Calculated properties

Crystal; Space group; Theory; Remark; Energy of mixing from Cu2AlBS4 and Cu2AlInS4 in the I-4 structure [meV/atom]
Cu4Al2InBS8; C2; B3PW91; doubtful: it includes the strain energy of another functional's geometry; 40.13